Simulation summary

crystal, symmetry, method, remark, net magnetic moment μ [μ_B/atom]
Cs6Te2BrCl, P4mm, r²SCAN+rVV10, -, 0.00
Cs5Sr2Sb3, I4/mmm, PBE, -, 0.00
KCuFeF6, P4/nmm, r²SCAN+U, -, 0.00
Tb3BiO6, R3, r²SCAN, 4f moments left out, 0.00
YRhGe3, I4mm, r²SCAN, -, 0.00
Hf4 Os3 Re1, I4/mmm, r²SCAN, -, 0.00
Cu1 Ga1 O3 S1 Sr2, P4/nmm, r²SCAN, -, 0.00
B1 Ca1 Rh1, P6_3/mmc, r²SCAN, -, 0.00